When PdRh3Y4 (P4/mmm) is calculated with r²SCAN, the elastic stiffness constant C11 is 155 GPa, the elastic stiffness constant C12 is 85.2 GPa, the elastic stiffness constant C13 is 92.5 GPa, the elastic stiffness constant C33 is 149 GPa, the elastic stiffness constant C44 is 36.2 GPa and the elastic stiffness constant C66 is 32.3 GPa. When CuLaOSe (P4/nmm) is calculated with r²SCAN, the ∂E_g/∂p is -9.5 meV/GPa, the calculated band gap volume deformation potential is 0.76 eV, the calculated hydrostatic deformation potential of the lowest direct gap (dE/d ln V) is 0.76 eV and the bulk modulus B is 80.5 GPa. When CdHF3 (P21/c) is calculated with r²SCAN, the ΔE_hull is 21 meV/atom, the E_coh per atom is 3.35 eV atom⁻¹ and the density is 5.20 g cm⁻³. We ran r²SCAN on Ti4PN2 (Cmcm) and found that its ε_2^inter(0.5 eV) is 69, its ε_2^inter(0.75 eV) is 58, its ε_2^inter(1 eV) is 44, its ε_2^inter(1.25 eV) is 35, its ε_2^inter(1.5 eV) is 31 and its ε_2^inter(2 eV) is 22. When AuPd8Si2 (Immm) is calculated with r²SCAN, the N(E_F) with SOC is 0.37 per eV per atom. When CoKB4O6F3 (P2_1/c) is calculated with r2SCAN+U, the minimum B–O interatomic distance is 1.37 angstrom, the minimum B–F interatomic distance is 1.44 angstrom, the minimum Co–O interatomic distance is 2.08 angstrom and the minimum K–F interatomic distance is 2.72 angstrom. We ran r²SCAN on Sn2IrCoLa6 (C2/m) and found that its wavelength at the reflectance minimum is 660 nm and its reflectivity at the bottom of the spectral dip is 47 %. When C14H10CuN6O4 (Cc) is calculated with r2SCAN+rVV10, the ⟨q_Bader⟩(Cu) is 1.24 e, the ⟨q_Bader⟩(C) is 0.36 e, the ⟨q_Bader⟩(O) is -1.23 e, the ⟨q_Bader⟩(N) is -0.53 e and the ⟨q_Bader⟩(H) is 0.18 e.